Calculated properties

| compound | space group | case | theory | remark | result |
|---|---|---|---|---|---|
| amorphous ternary oxide containing indium and gallium in a mole ratio of 3 to 1 | - | In atom (bonded to 6 O; 2.59 Å from the defect) at interstitial H (charge -1; as a hydroxyl; nearest metals In at 2.6 Å, In at 2.6 Å, In at 3.0 Å, In at 3.0 Å and Ga at 3.2 Å) | HSE06 on r2SCAN geometries | such values missed their lab check, which had only other elements; a learned potential made the glass; it may ionize in a larger cell; metals trap two of the electrons, and in HSE06 such forms are almost never as stable as charge +1; includes a lasting rearrangement of the glass | QCC C_Q for In-115 197 MHz |
| hydroxylated MgO(111), with 13.1 bridging OH per nm² | - | recoil ejection of Mg from the surface, Mg atom 2.02 Å below the topmost atom, with 6 Mg-O bonds to the surface, 22.13 eV recoil along the outward surface normal, 0.91 nm² cell, 0 K, single trajectory | r2SCAN molecular dynamics | - | Mg restoring force (t = 4.12 fs) 5.38 eV/Å; Mg restoring force (t = 8.49 fs) 4.29 eV/Å; Mg restoring force (t = 12.36 fs) 2.68 eV/Å; Mg restoring force (t = 17.23 fs) 4.10 eV/Å; Mg restoring force (t = 21.49 fs) 5.25 eV/Å; Mg restoring force (t = 27.23 fs) 5.15 eV/Å |
| amorphous In-Ga-Zn oxide (In:Ga:Zn = 1:2:1) | - | O atom (bonded to 1 In and 2 Ga; 3.56 Å from the defect) at an O vacancy holding one H (charge +1; as H on metal; the missing O was bonded to 1 In, 1 Ga and 1 Zn; nearest metals Zn at 2.0 Å, Ga at 2.0 Å, In at 2.9 Å, Ga at 3.1 Å and Ga at 3.2 Å) | r²SCAN | not checked against measurements; a learned potential made the glass; without the cell's charged background, about 0.2 eV higher per unit of positive charge; with the core hole its sign may differ | initial-state ΔBE(O 1s) vs. the O mean in the defect-free film 0.10 eV; initial-state ΔBE(O 1s) vs. the same atom without the defect 0.09 eV |
| β-phase Si3N4 (0001) surface with areal densities of 6.0 NH2/nm² and 6.0 NH/nm² | - | band of the antisymmetric Si-C stretch of CH3 bonded to Si (mixed with the rock of CH3 bonded to Si; 2 modes per cell) at the reacting site after the step N-H* + SiMe3Cl → N-SiMe3* + HCl, A_cell = 1.5 nm² | r2SCAN+rVV10 | such values missed their lab check in r2SCAN+rVV10; the product may have lower forms; less sure, as it couples to atoms that were held | minimum harmonic wavenumber among the band's modes 681 cm^-1; harmonic wavenumber of the highest mode in the band 690 cm^-1 |
| AlTi | No. 123 | suspended 0.56 nm diameter [100]-oriented nanowire, Miller indices of the 4-atom cell, 6 atoms per periodic unit, composition Al3Ti3 | r²SCAN | not checked against measurements; magnetic here, unlike the bulk, perhaps spuriously | formation energy per atom relative to the parent bulk crystal at 0 K 1.639 eV atom⁻¹; surface excess energy based on nominal area at 0 K 2.27 J/m^2 |
| gaseous TaH(SiH3)2Cp2 | - | - | ωB97X-D3(BJ) | - | μ 5.92 D |
| single F atom inserted into amorphous Al60Ti40 | - | one simulation cell, energetically preferred site, four Ti atoms at 2.00, 2.03, 2.06 and 2.08 Å, ZPE neglected | RPBE on rescaled r2SCAN geometries | not checked against measurements; a learned potential made the glass | dissolution energy per atom from gaseous F2 at the most stable site -3.10 eV |
| the transition state of the gas-phase insertion NiCl2 + SiHCl → Ni(SiHCl2)Cl | - | singlet path | ωB97X-D3(BJ) | spin-contaminated | interatomic distance R(Ni-Cl) of the cleaving bond 2.36 angstrom; MBO of the breaking Ni–Cl bond 0.36; interatomic distance R(Ni-Si) of the incipient bond 2.36 angstrom; MBO of the forming Ni–Si bond 0.49; interatomic distance R(Si-Cl) of the incipient bond 2.09 angstrom; MBO of the forming Si–Cl bond 1.01 |
| amorphous Ga-Zn oxide (Ga:Zn = 1:5) | - | O atom (bonded to 4 Zn; 2.11 Å from the defect) at interstitial H (charge -1; as a hydroxyl; nearest metals Zn at 2.3 Å, Zn at 2.3 Å, Zn at 2.4 Å, Zn at 2.4 Å and Zn at 2.5 Å) | HSE06 on r2SCAN geometries | such values missed their lab check; a learned potential made the glass; it may ionize in a larger cell; metals trap two of the electrons, and in HSE06 such forms are almost never as stable as charge +1; includes a lasting rearrangement of the glass | electric quadrupole coupling constant C_Q of the O-17 nucleus 2.19 MHz |
| wurtzite GaN | P63mc | B on Ga's site next to interstitial N, charge -1, Cs symmetry, local vibrational mode: the 7th highest of 10, mostly of atoms other than the defect's B and N, in a phonon gap | r²SCAN | - | normalized kinetic energy distribution (KED) weight in the mode for a neighboring N atom 1.70 Å away from the defect's B 0.37; normalized kinetic energy distribution (KED) weight in the mode for a neighboring N atom 1.69 Å away from the defect's B 0.36; mode kinetic energy fraction on the defect B 0.06; mode kinetic energy fraction on the defect N 0.02 |
| aqueous conversion of [Cu(NH2OH)3]⁺ (trigonal planar, singlet, ligand bound by 3 amine N, protonated at O on N ×3) to [Cu(NH2OH)3]⁺ (T-shaped, singlet, ligand bound by 1 O on N and 2 amine N, protonated at O on N ×2 and amine N) | - | ligand, in any protonation state: hydroxylamine | ωB97M-V/SMD//B3LYP-D4 with no outer waters | not checked against measurements | standard-state Gibbs free energy change (25 °C) 7.8 kJ/mol |
| VSi2 | No. 180 | suspended 0.82 nm diameter [0001]-oriented nanowire, wire stoichiometry V9Si18, 27 atoms in the 1D unit cell | r²SCAN | magnetic here, unlike the bulk, perhaps spuriously | average relaxation-induced bond strain with respect to the ideal as-cut geometry -0.6 %; largest center-to-center distance between atoms across the nanowire 7.4 angstrom |
| β-Ga2O3 | No. 12 | Ag at the Ga position (Ag_Ga), charge +1, spin 1/2, on the Ga site with 6 O at a mean 2.00 Å, about C1 symmetry, nucleus: O with 3 Ga at 1.87 to 2.04 Å and 1 Ag at 2.22 Å, 4.36 Å from the atom with the most spin | DD-PBE0 on HSE06 geometries | - | ¹⁷O hyperfine coupling (A_xx + A_yy + A_zz)/3 -50.6 MHz; anisotropic ¹⁷O hyperfine coupling constant b (A∥ = a + 2b) -28.6 MHz; nuclear quadrupole coupling constant of ¹⁷O -1.91 MHz; integrated spin magnetization in the atom's Voronoi volume 0.167 electrons |
| otherwise clean adatom-terminated Si(111)(2×2) | - | reaction I* + H* → HI(g) (recombinative desorption) at an adatom and the nearest rest atom (Si-I and Si-H), lateral cell area of 1.54 nm² | rev-vdW-DF2//r2SCAN+rVV10 | r2SCAN+rVV10 missed its lab check on barriers; no saddle was found | activation energy barrier (E_a) 2.47 eV |
| N2H4* on p-cymene-precovered Ru(10-15) (0.6 cymene/nm²) | - | 1.69 nm² cell, cymene: p-cymene | rev-vdW-DF2 | the search may have missed a lower arrangement of the layer | minimum adsorbate–surface N–Ru distance 2.19 angstrom; length of the longest N-H bond within the adsorbed species 1.05 angstrom; r(N–N) within the adsorbate 1.47 angstrom |
| bare RuAl(110) | - | surface Ru atom (bonded to 6 Al and 4 Ru, and to 2 C and Co of the adsorbate; 0.2 Å above the adsorbate-free surface's top heavy atom; one of 2 alike) beside intact adsorbed CoCp2, coverage 1.00 per nm² | r2SCAN ΔSCF on r2SCAN+rVV10 geometries | its lab check passed, but had no case like this; partly dissociated, with a bond stretched by over 18%; may be in another magnetic state; at best metastable, as a reacted form is lower | ΔE_B(Ru 3d5/2) relative to the substrate line 0.37 eV; initial-state part of BE(Ru 3d5/2) − BE(substrate Ru 3d5/2) 0.49 eV; Ru 3d5/2 final-state shift vs. the substrate line -0.12 eV |
| rhombohedral TiBaO3 | No. 160 | Ir at the Ti position (Ir_Ti) | r²SCAN | the spin is unsure | N_unpaired (q = +5) 0.0; N_unpaired (q = +4) 1; N_unpaired (q = +3) 2; N_unpaired (q = +2) 3; N_unpaired (q = +1) 2; N_unpaired (q = 0) 1 |
| amorphous Al2O3 bearing 7.2 fluorine atoms per square nanometer | - | C atom (in CF; bonded to F, and to O and Al of the surface) of reacted CF2 (split into CF (on Al and O) and F (on Al)), at a coverage of 0.90/nm² | HSE06 ΔSCF on r2SCAN+rVV10 geometries | not checked against measurements; one small patch, and a learned potential made the glass; the surface is metastable, as it has a lower form; other products may be lower; less sure, as electrons probably drifted into a level that the hole pulls down | C 1s chemical shift referenced to the carbon atom bonded to 2 F in the free CF2 molecule -2.31 eV |
| amorphous ternary oxide containing gallium and zinc in a mole ratio of 5 to 1 | - | O atom (bonded to 3 Ga at 1.94 to 1.97 Å), non-defective cell, melt-quench realization 6 | HSE06 on r2SCAN geometries | such values missed their lab check; a learned potential made the glass | electric quadrupole coupling constant C_Q of the O-17 nucleus 3.24 MHz |
| zinc blende Si0.5Ge0.5 | - | Zn at the Si position (Zn_Si), chemically ordered alloy, total spin moment of 1 μ_B in the -1 charge state and 0 μ_B in the -2 charge state | DD-r2SCAN | - | transition level ε(2-/-) measured from the VBM 0.38 eV; transition level ε(2-/-) measured down from the CBM 0.72 eV |
| amorphous ternary oxide containing indium and zinc in a mole ratio of 5 to 1 | - | In atom (bonded to 5 O; 3.89 Å from the defect) at interstitial H (charge -1; as H on metal; nearest metals In at 1.8 Å, In at 1.9 Å, In at 3.0 Å, In at 3.5 Å and Zn at 3.6 Å) | r²SCAN | such values missed their lab check, which had only other elements; a learned potential made the glass; usually not the lowest form at this charge | QCC C_Q for In-115 211 MHz; η (EFG) 0.12 |
| Zn substituting for Al near the a-Al2O3/a-InGaZnO4 interface | - | at a depth of 0.4 Å in amorphous Al2O3 from interface 2, 4-fold coordinated by O | TASK | one site in one model; a metastable level in HSE06; the glass itself may hold the carrier; not converged with the cell's size; the same calculation in HSE06 missed its lab check | trap energy E_T − E_V for the 0/-1 transition, with respect to the a-InGaZnO4 valence band 0.40 eV |
| clean anatase TiO2(101) surface | - | surface Ti atom (bonded to 5 O, and to C of the adsorbate; 0.4 Å below the adsorbate-free surface's top heavy atom; one of 2 alike) beside the adsorbed product of the step AlMe2* → AlMe* + Me* (earlier: AlMe3 monomer dissociates at its bond to Me), at a coverage of 0.86/nm² | HSE06 ΔSCF on r2SCAN+rVV10 geometries | its lab check passed, but had no case like this; the product may have lower forms; less sure for a transition metal in a compound | ΔE_B(Ti 2p3/2) relative to the substrate line -0.88 eV |
| TiN(111) with a full NH adlayer extending the nitrogen sublattice | - | C atom (in C2H6Al; bonded to 3 H and Al; one of 2 alike) of the adsorbed product of the step N-H* + AlMe3 → N-AlMe2* + CH4, at a coverage of 1.08/nm² | PBEsol ΔSCF on r2SCAN+rVV10 geometries | not checked against measurements; an idealized termination; the product may have lower forms; the hole is probably overscreened in this small cell | ΔBE(C 1s) vs. C bonded to 3 H and Al in AlMe3(g) (adsorbate-free surface work function added) -3.03 eV |
| w-AlN | - | C-Si pair (C_N–Si_Al), charge +1, spin 1/2, about Cs symmetry, nucleus: N with 4 Al at 1.87 to 1.93 Å, 3.07 Å from the atom with the most spin | HSE06 | - | PAW-sphere p spin population of the atom 0.047 electrons |
| the aqueous cleavage of the W-O bond of WO2(OH)-OWO2OH (a cluster model of WO3) by two HF | - | 3 further explicit waters, etchant at 1 mol/L, its parts already together, an alternative to the lowest path found, a path on which the metal first binds the new group | PBE0-D3(BJ)/SMD//B3LYP-D4 | this method missed its lab check; rough, as a constrained structure stands in for a saddle; the metal has fewer neighbors than in many solids, so may react far more easily than its film; the metal may hold too few waters; ωB97M-V's barriers on metals are below measured ones; forms with a further bridge, which can be much lower, were left out | ΔG‡ at 25 °C (maximum rise in G from the reactants or any prior minimum) 50.1 kJ/mol |
| Mo | Im-3m | La migration by the vacancy mechanism, on Mo's site, paired with a vacancy of Mo | RPBE on r2SCAN geometries | the same calculation in r2SCAN missed its lab check on differences between solutes | activation energy of diffusion with equilibrium vacancies 3.59 eV; extrinsic diffusion activation energy (fixed vacancy concentration) 0.80 eV |
| the aqueous oxidation of the Ge-Si bond of Ge(SiH3)2(OH)-SiH3 (a cluster model of SiGe) by H2O2 with F⁻ | - | 3 further explicit waters, etchant at 1 mol/L, its parts already together, multistep oxidation | LC-ωPBE-D3(BJ)/SMD//B3LYP-D4 | this method missed its lab check | ΔG of the reactant complex vs. separated reactants (25 °C) 8.2 kJ/mol; free energy of the Si–F bond-forming transition state TS1 relative to the isolated reactants at 25 °C 44.5 kJ/mol; ΔG(IM1) vs. separated reactants (bond intact, 25 °C) 28.1 kJ/mol; second-intermediate free energy ΔG measured from the separate reactants at 25 °C (bond ruptured, nothing bound in its place) 38.8 kJ/mol; relative Gibbs energy of intermediate 3 (separated reactants = 0), bond broken and nothing in its place, 25 °C 34.8 kJ/mol; Gibbs free energy change at 25 °C on going from the separated reactants to transition state 4 (breaking of the Si-F bond) 82.6 kJ/mol |
| α-quartz SiO2 | No. 154 | Mg-Na pair (Mg_Si–Na_i), charge-state-specific ground-state geometry | HSE06 | the supercell may bias an open shell's anisotropy; depends on the cell's size; not checked against measurements | strain derivative of the formation energy in charge state 0 under tensile biaxial strain in the (001) plane -165 meV/%; rate of change of the formation energy with uniaxial-stress tensile strain along [100], q = 0, lowest value over orientations -134 meV/%; strain sensitivity of the defect formation energy under [100] uniaxial tensile stress, signed maximum over orientations (q = 0) -37 meV/% |
| TaSi2 | No. 180 | oxygen trapped by the silicon vacancy, O with 1 neighboring Si, incl. vacancy formation, μ_O from H2O with H2 released, μ_Si from pure Si | PBEsol on rescaled r2SCAN geometries | not checked against measurements | E_sol (no ZPE) 3.13 eV; zero-point-corrected dissolution energy (zero-point term from r²SCAN) 2.91 eV |
| HfO2 | Pca21 | F on O's site next to Sc on Hf's site, charge +1, spin 1/2, on the O site with 3 Hf at a mean 2.10 Å, about C1 symmetry, nucleus: O with 4 Hf at 2.14 to 2.24 Å, 2.69 Å from the atom with the most spin | r2SCAN on HSE06 geometries | a lower, rearranged state exists; the electron may be partly the host's own; in a test radical the isotropic part was over 25% off the all-electron value | ¹⁷O hyperfine coupling (A_xx + A_yy + A_zz)/3 -2.87 MHz; anisotropic ¹⁷O hyperfine coupling constant b (A∥ = a + 2b) -4.44 MHz |
| the aqueous cleavage of the Si-O bond of Si(OH)2-O in the ring Si(OH)2O(SiH2O) (a cluster model of strained SiO2) by two HF | - | 3 further explicit waters, etchant at 1 mol/L, its parts already together, associative path | ωB97M-V/SMD//B3LYP-D4 | this method missed its lab check | ΔG of the reactant complex vs. separated reactants (25 °C) 23.3 kJ/mol; first transition-state Gibbs energy referenced to infinitely separated reactants (silicon–fluorine bond formation and 4 hydrogen transfers, 25 °C) 32.6 kJ/mol; Gibbs free energy of the intermediate (adduct) relative to the separated reactants at 25 °C -9.7 kJ/mol; free energy of the product complex with respect to the isolated reactants at 25 °C -95.3 kJ/mol |